DFT results

Formula  Symmetry  Case  Functional  Remark  Result
monoclinic Hf4Ti2Al3C3  C2/c  -  HISS  -  D(E) averaged from about 0.4 eV below to about 0.4 eV above E_F 0.255 states/eV per atom
hexagonal ordered ZrZnGa0.5Al0.5  P-6m2  (11-20) surface, 6.4 Å thin film  PBEsol  -  WF 4.57 eV
tetragonal VAu8  I4/mmm  (001) surface, 4.0 Å thin film  r2SCAN  not the ground state  WF 5.07 eV
monoclinic SiO2 (silicon dioxide)  C2  Sb_Si (site 4 of 4), 12.5% Sb-doped  LDA  -  total spin magnetic moment of the cell 1 μB; highest spin magnetic moment among all atomic sites 0.378 μB
TiTaNbIr  F-43m  neutral Nb-on-Ta antisite, 32-atom cell  r2SCAN+SOC  -  D(E) averaged from about 0.4 eV below to about 0.4 eV above E_F 0.772 states/eV per atom
trigonal Rb2MgFeH6  P-3m1  (11-20) surface, 6.0 Å thin film  LAK  doubtful: it includes the strain energy of another functional's geometry  surface energy 0.36 J/m^2
Ru2Co3Ni5Ag6  P1  -  r2SCAN  doubtful  ΔH_mix relative to RuCo4Ag3 (Cm) and RuNi4Ag3 (Cm) -0.397 meV per atom
monoclinic Sr3Au3Al2  P21/m  -  r2SCAN+SOC  -  D(E) averaged from about 0.4 eV below to about 0.4 eV above E_F 0.545 states/eV per atom